First-principles data

When a C atom (in C5HF6O2; bonded to 3 F and C; one of 2 alike) of reacted hexafluoroacetylacetone (enol) (split into C5HF6O2 (on Cu) and H (on O)) on clean Cu<sub>2</sub>O(111) surface (coverage 0.81 per nm²) is calculated with HSE06 ΔSCF on r2SCAN+rVV10 geometries (remark: not checked against measurements; another termination may be more stable; the surface is metastable, as it has a lower form; includes a rearrangement of the slab; other products may be lower; less sure, as electrons probably drifted into a level that the hole pulls down), the core-level C 1s binding-energy shift (relative to C bonded to 3 F and C in gaseous Hhfac, a mean over 2 such atoms) is -1.44 eV. We ran r2SCAN ΔSCF on r2SCAN+rVV10 geometries on a C atom (in a molecule with no bond to the surface; bonded to H and 2 C) of intact adsorbed 2,2,6,6-tetramethyl-3,5-heptanedione (enol) on α-cristobalite SiO<sub>2</sub>(101) slab terminated by 2.4 Me3SiO and 2.4 OH groups per nm² of surface (coverage 0.61 per nm²) (remark: not checked against measurements; one of several forms of this termination) and found that its core-level C 1s binding-energy shift (relative to C bonded to H and 2 C in gaseous Hthd) is -0.05 eV, its initial-state part of the C 1s shift (relative to C bonded to H and 2 C in gaseous Hthd) is 0.61 eV and its final-state (screening) part of the C 1s shift (relative to C bonded to H and 2 C in gaseous Hthd) is -0.66 eV.